{"compound": "AlSe", "space_group": "C2/m, monoclinic", "method": "rev-vdW-DF2", "hole mass (harmonic mean over directions) [m_e]": 0.408}
{"compound": "AlGaAs2", "space_group": "Pmn21, orthorhombic", "method": "r2SCAN", "hole mass (harmonic mean over directions) [m_e]": 0.196}
{"compound": "ZnCdGe4O10", "space_group": "Amm2, orthorhombic", "system": "(001) plane strained biaxially by -1.6%", "method": "LDA", "remark": "doubtful", "hole mass (harmonic mean over directions) [m_e]": 1.281}
{"compound": "Si3CO8", "space_group": "C2, monoclinic", "system": "(001) plane strained biaxially by -1.5%", "method": "GLLB-SC", "hole mass (harmonic mean over directions) [m_e]": 2.578}